Compound & Symmetry & Functional & Result \\
\hline
DyNi12B6 & R-3m & DFT-r2SCAN & R(450 nm) 47 %; R(550 nm) 54 %; R(633 nm) 58 %; R(650 nm) 59 % \\
Hf2PdAl2 & P4/mbm & DFT-r2SCAN & mean ε2 over 800–2500 nm (interband only, no Drude term) 25 \\